Computed values

Calculations on a (10-10) film of SrPtZn (about 12 Å thick (on the ordered crystal's own axes), with La for the outermost Sr) with DFT (PBEsol) yield an E_vac − EF of 2.61 eV.
With r2SCAN meta-GGA, we obtain for the (110) surface of rock-salt InAs (Fm-3m) (12.0 Å film) an E_vac − EF of 4.80 eV. In experiments on InAs (F-43m), the work function is 4.9 eV (single crystal, (110) face, n-type).
With SOGGA, we obtain for a film with its surfaces parallel to the (001) planes of TiPSe (approximately 12 Å thick, indexed in the ordered unit cell, with S on the outermost Se sites) an E_vac − EF of 4.91 eV.
With HSE06 hybrid DFT, we obtain for a (001)-oriented Au2Pd6Pt surface (C2/m) (film thickness 15.8 Å) an E_vac − EF of 5.17 eV.
With r2SCAN meta-GGA, we obtain for a (010) film of Ir2Pt (about 12 Å thick, with Co for the outermost Ir) (remark: doubtful) an E_vac − EF of 4.96 eV.
With HSE06 hybrid DFT, we obtain for a (010)-oriented AuV surface (P21/m) (film thickness 5.5 Å) an E_vac − EF of 4.14 eV.
Calculations on a (10-10)-oriented In2La6Sb surface (P-62m) (film thickness 15.1 Å) with DFT-LDA yield an E_vac − EF of 3.04 eV.
With HSE06 hybrid DFT, we obtain for a (010)-oriented NiTaP surface (Pnma) (film thickness 7.1 Å) an E_vac − EF of 4.49 eV.
With HISS, we obtain for a (110)-oriented ordered TaW0.2Mo0.8 surface (P4/mmm) (film thickness 9.0 Å) an E_vac − EF of 4.90 eV.
Calculations on the (110) surface of NiCu3 (P4/mmm) (8.8 Å film) with HSE06 hybrid DFT yield an E_vac − EF of 4.55 eV.
Calculations on a (110)-oriented BiSnAu surface (F-43m) (film thickness 9.7 Å) with r2SCAN meta-GGA (remark: doubtful: the k-mesh, or the interpolation on it, may be too coarse) yield an E_vac − EF of 4.31 eV.
Calculations on a (010)-oriented RuTiZr2N4 surface (P21/m) (film thickness 6.4 Å) with DFT (PBEsol) yield an E_vac − EF of 3.42 eV.